Simulation summary

At the vdW-DF-cx level, the (0 0 1) monoclinic Ni5Co surface (P2/m) (12.0 Å thin film) shows a net magnetic moment μ of 0.83 μB/atom.
At the DFT-HSE06 level, trigonal Ga3Fe2 (P-3m1) shows a net magnetic moment μ of 0.96 μB/atom.